Computed values

CsGaF3 (111) (space group Fm-3m, cubic)
functional: r²SCAN+rVV10
valence band maximum below the vacuum level: 5.67 eV

Li2MgHfZrN4 (space group P2_1/m, monoclinic)
functional: DFT-r2SCAN
ρ_calc: 6.35 g/cm³
energy relative to the most stable decomposition products: 13 meV/atom
E_coh per atom: 5.48 eV atom⁻¹

BaCd4Al12Se9S12 (space group Fmm2)
functional: r²SCAN+rVV10
formation energy: -1.12 eV atom⁻¹

Cs7In8Sb8As3Te (space group P2_1, monoclinic)
functional: r²SCAN+rVV10
average volume per atom: 38.0 Å3/atom

Sc3Mg12Si (space group P2_1/m, monoclinic)
functional: DFT-r2SCAN
ρ_calc: 2.08 g/cm³
energy relative to the most stable decomposition products: 52 meV/atom
E_coh per atom: 2.42 eV atom⁻¹
N(EF): 0.54 per eV per atom

NiSn (space group P2_13, cubic), spin polarization neglected
functional: DFT-r2SCAN
theoretical E_gap: 0.00 eV

CdZn2O3 (space group R3m, rhombohedral)
functional: DFT-HSE06
theoretical E_gap: 1.44 eV

Ca2BiNbO6 (space group R3)
functional: DFT-r2SCAN
self-trapping energy of the hole polaron: 0.88 eV
energy of the self-trapped hole level above the valence band maximum: 1.83 eV

GdIn17As6Se36 (space group P1, triclinic)
functional: r²SCAN+rVV10
ρ_calc: 5.74 g/cm³
energy relative to the most stable decomposition products: 28 meV/atom

Ta3Sn2B4 (001) (space group Immm, orthorhombic)
functional: DFT-r2SCAN
remark: on (001), next to Sn
r²SCAN barrier height Eb for dissociative chemisorption of gaseous H2O: 0.70 eV
r2SCAN activation energy for dissociation of adsorbed H2O: 0.79 eV
r²SCAN transition state energy for dissociative chemisorption of H2O: 0.7 eV
H2O dissociated-state energy with the fragments next to each other (r2SCAN meta-GGA): 0.13 eV

MgZnO2 (space group R-3m, rhombohedral)
functional: HSEsol
formation energy: -2.19 eV atom⁻¹

strontium metaborate (001) (space group Pbcn, orthorhombic)
functional: r²SCAN+rVV10
valence band maximum below the vacuum level: 6.14 eV

AlVO3 (space group R-3)
functional: r²SCAN+U
G-modulus: 115 GPa
Young's modulus of elasticity: 297 GPa

BeBr2 (space group Ibam)
functional: HSE06+D3
theoretical direct band gap: 6.66 eV
ρ_calc: 3.62 g/cm³
energy relative to the most stable decomposition products: -1089 meV/atom
experiment: density = 3.465 g/cm³ (orthorhombic, 298 K)

Gd(CN2)F (space group Pnma, orthorhombic)
functional: DFT-r2SCAN
G-modulus: 23 GPa
Young's modulus of elasticity: 62 GPa

SrMg2Al2N4 (space group P4/m, tetragonal)
functional: DFT-r2SCAN
G-modulus: 83 GPa
Young's modulus of elasticity: 206 GPa

Zn3W2TeO12 (space group P2/c, monoclinic), neutral V_O defect, O-rich growth conditions
functional: DFT-HSE06
E_f: 1.83 eV

FePt2Cu (space group P4/mmm)
functional: DFT-r2SCAN
theoretical E_gap: 0.00 eV

CsPtIr2Te6 (space group P-31m, trigonal)
functional: r²SCAN+rVV10
B0: 25 GPa

Cs2NaCaH5 (space group I4mm)
functional: r²SCAN+rVV10
average volume per atom: 22.1 Å3/atom

BaLu2Hf4S12 (space group Cmcm, orthorhombic)
functional: r²SCAN+rVV10
magnetic moment per atom: 0.00 Bohr magnetons per atom

Cu2Sb-type manganese aluminum germanide (111)
functional: DFT-r2SCAN
surface energy: 1.20 J/m^2

Tl2Cr2O7 (space group R3m)
functional: DFT-r2SCAN
magnetic moment per atom: 0.36 Bohr magnetons per atom

Dy7O9F3 (space group R3)
functional: TASK
remark: 4f levels left out
excess of the minimum direct energy gap over Eg (DFT, TASK functional): 0.00 eV